Formula	Space group	Functional	ρ [g/cc]	Mean distance to the closest neighbouring atom [Å]	a [Å]	Unit cell dimension c [Å]	Mean interatomic distance between iron and its 6 nearest neighbouring atoms [Å]
rhombohedral FeRbO$_{3}$	No. 166	r2SCAN	4.580	2.025	5.049	18.65	1.831